Simulation summary

formula & symmetry & case & theory & remark & result \\
\hline
cubic C & Fd-3m & complex of a Be substitutional and a S substitutional, charge -1, spin 1/2, about Cs symmetry, nucleus: C with 3 C at 1.50 to 1.54 Å and 1 S at 1.78 Å, 1.78 Å from the atom with the most spin & PBEsol on HSE06 geometries & - & isotropic ¹³C hyperfine coupling constant 131 MHz; b(¹³C) (where A∥ = a + 2b) 6.73 MHz; ∫(ρ↑ − ρ↓) dV over the atom's Voronoi cell 0.070 electrons \\
4H-SiC & - & interstitial Si, 4H polytype, charge +1, spin 1/2, about C1 symmetry, nucleus: C with 5 Si at 1.84 to 2.05 Å, 2.02 Å from the atom with the most spin & r2SCAN on HSE06 geometries & this charge is never the stable one; probably depends on the cell's size; sensitive to the k-mesh; in a test radical the isotropic part was over 25% off the all-electron value & isotropic ¹³C hyperfine coupling constant 70.0 MHz; b(¹³C) (where A∥ = a + 2b) -0.87 MHz \\